DFT results

rhombohedral CdGaPS (R3m, no. 160) by r2SCAN meta-GGA => calculated Kane energy at the minimum direct band gap 8.44 eV
tetragonal Rh2ZrGa (I4/mmm, no. 139) by PBEsol with the coupling to phonons => electronic specific heat coefficient γ 3.14 mJ/(mol K²)
tetragonal BaLa2S4 (I-42d, no. 122) by r2SCAN+rVV10 => calculated band gap E_g 2.44 eV
rhombohedral Y2CS (R-3m, no. 166) by r2SCAN meta-GGA (remark: without LO-TO splitting) => highest phonon wavenumber at q = 0 (without LO–TO splitting) 477 cm-1
rhombohedral Cs2Sn2O3 (R-3m, no. 166) by r2SCAN+rVV10 => formation energy from the elements -1.61 eV per atom
LiCdO (R-3m) by HSE06 hybrid DFT => calculated band gap E_g 0.44 eV
cubic La3Ga (Pm-3m, no. 221) by a learned potential, harmonic, on a structure that the potential relaxed and DFT didn't => lowest zone-center optical phonon frequency (MLIP, imaginary shown as negative) 33 cm-1, ML-potential frequency of the top Gamma-point phonon excluding the LO shift 113 cm-1, lowest cell-doubling zone-boundary phonon frequency (MLIP, imaginary modes shown as negative) 19 cm-1, most negative phonon frequency (MLIP, 0 if no imaginary modes) 0 cm-1, maximum phonon frequency (machine-learning potential) 136 cm-1, average vibrational frequency calculated with a machine-learned force field 72 cm-1
monoclinic AgMgF5 (C2/c, no. 15) by r2SCAN meta-GGA => largest site-resolved magnetic moment 0.93 μB, magnetization 0.00 T, energy of the lowest non-ferromagnetic order relative to the ferromagnetic state -73 meV per magnetic atom